Compound & Space group & Case & Theory & Remark & Result \\
\hline
Σ9 (114)[1-10] STGB in fcc Ag & - & - & DFT-PBEsol & the same calculation in r2SCAN missed its lab check; a lower structure may exist; may depend on the cell's size & σGB (grain boundary energy) 0.430 J/m^2 \\
AlMe3 adsorbed on bare θ-TaN(0001), ending in Ta & - & associative (non-dissociative) adsorption at 1.12 nm⁻² & rev-vdW-DF2 & the same calculation in r2SCAN+rVV10 missed its lab check; the surface is metastable, as it has a lower form; at best metastable, as a reacted form is lower in r2SCAN+rVV10 & binding energy relative to ½ Al2Me6(g) (negative = more stable than the free dimer) -1.74 eV \\
F⁻ formation from gaseous ReOF3 by electron-induced ion-pair dissociation, leaving ReOF2⁺ & - & - & r²SCAN-D4//ωB97X-D3(BJ) & not checked against measurements; a ground state's spin is unsure & thermochemical threshold Eth(0 K) 10.50 eV \\
displacement of one H2O from [Cu(H2O)6]²⁺(aq) by C4H4O5²⁻(aq) to form [Cu(C4H4O5)(H2O)5](aq) & - & ligand, in any protonation state: L-malate & LC-ωPBE-D3(BJ)/SMD//B3LYP-D4 with no outer waters & the same calculation in ωB97M-V/SMD missed its lab check; the method's mean absolute error on like measurements is 8.8 log units & log₁₀ K_bind (25 °C) 13.6 \\
β-Si3N4(0001) with NH2 and NH coverages of 6.0 and 6.0 nm⁻² & - & etch step (*N)2(*NH)Si(CF3) + HF(g) → (*N)2SiF(CF3) + *NH2 (HF breaking the Si-N back bond (to *NH)), computational cell spanning 1.50 nm² in the surface plane & rev-vdW-DF2//r²SCAN+rVV10 & r2SCAN+rVV10 missed its lab check on barriers; a higher saddle may lie on the way & energy barrier from the adsorbed reactants to the transition state 1.91 eV; TS energy relative to isolated reactants 1.27 eV; reverse activation barrier measured from an intermediate state 0.42 eV \\
reaction Si3H8(g) → 3 Si(s) + 4 H2(g) & - & - & r²SCAN+rVV10//rev-vdW-DF2 & not checked against measurements & electronic energy of reaction -0.72 eV; thermodynamic driving force as ΔG of reaction at 200 °C, each gas at 1 bar -2.15 eV; thermodynamic driving force as ΔG of reaction at 300 °C, each gas at 1 bar -2.41 eV; thermodynamic driving force as ΔG of reaction at 400 °C, each gas at 1 bar -2.68 eV \\
zinc-blende BP & F-43m & La on B's site, neutral, La relaxed off the site, 1e20 defects/cm³ & HSE06 (partly with r²SCAN force constants) + T-matrix and Boltzmann transport & the same calculation in r2SCAN missed its lab check; from a small supercell, whose images affect the defect strongly; rough, as an atom is too loosely held to be harmonic; the force constants are rough & mode-averaged phonon scattering rate at 1.5 THz due solely to defect-induced mass disorder 0.73 ns⁻¹; mode-averaged phonon scattering rate at 2 THz due solely to defect-induced mass disorder 2.9 ns⁻¹; mode-averaged phonon scattering rate at 3 THz due solely to defect-induced mass disorder 35 ns⁻¹; mode-averaged phonon scattering rate at 4 THz due solely to defect-induced mass disorder 540 ns⁻¹; mode-averaged phonon scattering rate at 6 THz due solely to defect-induced mass disorder 100 ns⁻¹; mode-averaged phonon scattering rate at 8 THz due solely to defect-induced mass disorder 74 ns⁻¹ \\
disordered RuO2 adlayer on Ru(0001) with surface OH coverage of 3.8 per nm² (model of native RuOx on Ru) & - & reaction OH* + BuSH → SBu* + H2O (BuSH = butanethiol), cell footprint 1.57 nm² & RPBE//r²SCAN+rVV10 & not checked against measurements; its electronic state is in doubt; one patch of a glass that a learned potential made; other bonds change too & overall reaction energy, separated reactants to separated products 0.15 eV; by-product desorption energy 0.59 eV \\